- tricarbonyl(2,3-dimethylbutadiene)ruthenium adsorbed on β-Si3N4(0001) with 6.0 F and 6.0 NH per nm², coverage 0.67 per nm², intact: r2SCAN+rVV10 net charge of the adsorbed species by Bader partitioning 0.02 e, vacuum energy level shift on adsorption -0.21 eV
- amorphous In-Ga oxide (In:Ga = 2:1), In atom (neighbours O at 2.12, 2.13, 2.17 and 2.26 Å; nearest metal In at 3.26 Å; 1.82 Å from the defect) with the most spin in its sphere at an O vacancy (charge +1; the missing O was bonded to 2 In and 1 Ga; nearest metals In at 1.8 Å, In at 2.1 Å, Ga at 2.6 Å, Ga at 3.2 Å and Ga at 3.4 Å): r2SCAN (remark: a learned potential made the glass; this form is never the stable one in HSE06) Ns↑ − Ns↓ in the atom's PAW sphere 0.135 electrons, np↑ − np↓ within the atomic PAW sphere 0.095 electrons, local d spin magnetization in the PAW sphere 0.002 electrons
- p(2×2) asymmetric-dimer reconstruction of clean Si(100), C atom (bonded to O and Cr; one of 5 alike) of intact adsorbed Cr(CO)6, coverage 0.85 per nm²: r2SCAN ΔSCF on r2SCAN+rVV10 geometries (remark: its lab check passed, but had no case like this; less sure, as electrons probably drifted into a level that the hole pulls down) C 1s BE (vs. E_vac of the adsorbate-free surface, one-point calibration to experiment) 291.95 eV
- gaseous ZrCp(NH2)2⁺, singlet, cation of: diamido(cyclopentadienyl)zirconium: ωB97X-D3(BJ) min. Zr-C distance (centre to ligand) 2.450 Å, largest Zr–C separation between centre and ligand 2.478 Å, distance between the central Zr atom and a coordinating N atom 1.998 Å, cyclopentadienyl–zirconium–nitrogen angle 117 degrees, θ(N–Zr–N) 114 degrees
- Sn-substituted wurtzite ZnO (cation-site fraction 4.17%) with compensating cation vacancies (cation-site fraction 4.17%), stress-free, one quasi-random Zn44Sn2O48 cell: r2SCAN (remark: the same calculation in r2SCAN+rVV10 missed its lab check) high-frequency dielectric constant perpendicular to the c axis 4.37, electronic contribution-only relative permittivity ε∞,33, 3 ∥ c 4.42
- amorphous InGaZnO_x (In/Ga/Zn molar ratio 1/2/1), Ga atom (bonded to 4 O; 2.52 Å from the defect) at interstitial H (charge -1; as a hydroxyl; nearest metals Ga at 2.5 Å, Ga at 2.6 Å, Ga at 2.9 Å, Ga at 3.0 Å and Zn at 3.2 Å): LAK on r2SCAN geometries (remark: such values missed their lab check; a learned potential made the glass; metals trap two of the electrons, and in HSE06 such forms are almost never as stable as charge +1) ⁷¹Ga C_Q 17.1 MHz
- gaseous Al(NEtMe)2, name: bis(ethylmethylamido)aluminium: B2GP-PLYP-D3(BJ)//ωB97X-D3(BJ) (remark: not checked against measurements) vertical ionization energy 7.02 eV, adiabatic IE 5.68 eV, vertical electron affinity EA_v 0.64 eV, electron affinity E(optimized neutral) − E(optimized anion) 1.09 eV, anion VDE 1.44 eV
- atomic H adsorbed on bare θ-TaN(0001), ending in Ta, coverage 1.12 per nm²: vdW-DF2 (remark: the surface is metastable, as it has a lower form) d_min(H_ads-Ta_surf) 2.03 Å
- bare Mo(110), ordered monolayer of the alcohol C18H38O (R-OH → RO* + ½ H2, R = octadecyl), 4.77 molecules per nm², 1 per cell: optB88-vdW on rev-vdW-DF2 geometries (remark: not checked against measurements; noisy by about 0.05 eV) work function of the bare surface 4.85 eV
- amorphous InGaZnO_x (In/Ga/Zn molar ratio 2/1/1), Ga atom (bonded to 4 O; 2.57 Å from the defect) at an O vacancy (charge +2; the missing O was bonded to 2 In and 2 Ga; nearest metals In at 2.2 Å, In at 2.5 Å, Ga at 2.5 Å, Ga at 2.6 Å and In at 3.0 Å): r2SCAN (remark: not checked against measurements; a learned potential made the glass; includes a lasting rearrangement of the glass; without the cell's charged background, about 0.2 eV higher per unit of positive charge; with the core hole its sign may differ) initial-state Ga 1s core-level binding energy shift relative to the Ga average in the defect-free film 0.38 eV, change in the atom's initial-state Ga 1s binding energy on introducing the defect 0.48 eV
- antipolar orthorhombic ZrO2 (space group Pbca) in which aluminum and cerium substitute for 6.25% and 3.12% of the cations, respectively, and 1.56% of the oxygen sites are left empty to compensate, stress-free, one quasi-random Zr29Al2CeO63 cell: LDA (remark: not checked against measurements) pseudocubic short-axis length 4.991 Å, intermediate pseudocubic lattice parameter 5.033 Å, longest pseudocubic lattice constant 5.183 Å
- Sc at the Σ5 (210)[001] symmetric tilt grain boundary in fcc Rh, substituting for Rh, 1.24 solute atoms per nm²: LAK + Landauer transport (remark: the same calculation in r2SCAN missed its lab check on pure metals' clean boundaries; may not be converged) ΔγGB (specific resistance change from the clean GB) 0.067 fΩ m², resistance–area product (RA) 0.369 fΩ m², ⟨R⟩, average electron reflection probability 46.7 %, Landauer conductance per unit area 1.265 ×10¹⁵ S/m²